Computed values

Compound & Functional & c$_{33}$ [GPa] & c$_{44}$ [GPa] & c$_{66}$ [GPa] \\
\hline
tetragonal barium tungsten oxide & vdW-DF3-opt2 & 84.7 & 28.5 & 37.6 \\